Computed values

At the PBE+D3(BJ) level, monoclinic SnHgSe2 (No. 8) (+1% biaxial strain in the (001) plane, other dimensions held) (remark: doubtful: the gap is so narrow that the bands may be crossed or inverted) shows a calculated E_gap of 0.02 eV.